{"formula": "diamond-cubic Ge", "case": "F interstitial, lowest-energy structure on the migration pathway", "xc": "DFT-r2SCAN", "remark": "this method missed its lab check", "relaxation volume (charge -1, Fermi level at the valence band top) [Å³]": 6.2, "relaxation volume (charge -1, Fermi level at the conduction band bottom) [Å³]": -1.2}
{"formula": "free pair of neutral palladium and antimony atoms", "case": "spin-polarized (unrestricted), lowest state found", "xc": "scalar-relativistic Hartree-Fock", "remark": "unlike r2SCAN's", "net number of unpaired spins (0.35 Å apart)": 5, "net number of unpaired spins (0.45 Å apart)": 3, "net number of unpaired spins (1.8 Å apart)": 3, "net number of unpaired spins (2 Å apart)": 3}
{"formula": "Si-I", "case": "Al at a substitutional site neighboring the Fe interstitial, charge +1, spin 2, about Cs symmetry, nucleus: Si with 4 Si at 2.36 to 2.41 Å and 1 Fe at 2.73 Å, 2.73 Å from the atom with the most spin", "xc": "DFT-HSE06", "net spin on the atom (in its Voronoi cell) [electrons]": 0.033, "net s spin on the atom (in its PAW sphere) [electrons]": 0.003, "net p spin on the atom (in its PAW sphere) [electrons]": 0.015, "net d spin on the atom (in its PAW sphere) [electrons]": 0.001}
{"formula": "gaseous AlH2(NCO)", "case": "name: dihydrido(isocyanato)aluminium", "xc": "ωB97X-D3(BJ)", "Al-H distance (center to ligand) [Å]": 1.572, "Al-N distance [Å]": 1.773, "H-Al-H angle [degrees]": 125, "H-Al-N angle [degrees]": 118}
{"formula": "amorphous In-Ga-Zn oxide (In:Ga:Zn = 4:1:1)", "case": "O atom (bonded to 1 In, 1 Ga and 1 Zn; 1.96 Å from the defect) at interstitial H (charge +1; as a hydroxyl; nearest metals In at 2.4 Å, In at 2.6 Å, In at 2.7 Å, Zn at 2.7 Å and In at 3.1 Å)", "xc": "LAK on r²SCAN geometries", "remark": "such values missed their lab check; a learned potential made the glass", "quadrupole coupling C_Q of ¹⁷O [MHz]": 4.21}
{"formula": "P21/c ZrO₂ with 3.12% of the cations replaced by Ca and 6.25% by Ta", "case": "0 GPa, Zr₂₉Ta₂CaO₆₄ quasirandom supercell, single configuration", "xc": "r²SCAN+rVV10", "remark": "not checked against measurements", "shortest edge of the pseudocubic cell [Å]": 5.123, "middle edge of the pseudocubic cell [Å]": 5.229, "longest edge of the pseudocubic cell [Å]": 5.282}
{"formula": "charge-compensated Al-doped tetragonal ZrO₂ (P42/nmc) with Al on 6.25% of cation sites and vacancies on 1.56% of O sites", "case": "epitaxially strained to the (111) plane of the polar phase at +3% biaxial strain, in its own lowest-energy orientation, single Zr₃₀Al₂O₆₃ SQS", "xc": "HSE06 on r²SCAN+rVV10 geometries", "remark": "not checked against measurements; the tetragonal cell is distorted, and is tetragonal only on average", "calculated band gap (counting any defect levels) [eV]": 5.46}
{"formula": "Cu", "sg": "#225", "case": "Cu-site Pt impurity at the edge dislocation (b = 1/2⟨110⟩), b = 1/2⟨110⟩, line direction ⟨112⟩, slip plane (111), defect spacing of 8.7 Å along the line", "xc": "r²SCAN on PBEsol geometries", "remark": "this method missed its lab check", "binding energy to the dislocation (positive if they attract) [eV]": 0.15}